According to r2SCAN, Mn3Al [I4/mmm] has a crystallographic density Dx of 5.94 g cm⁻³, a formation energy ΔEcp relative to the most competing phases of -24 meV per atom, a cohesion energy of 3.51 eV atom⁻¹ and an electronic density of states at the Fermi level N(EF) of 0.54 per eV per atom.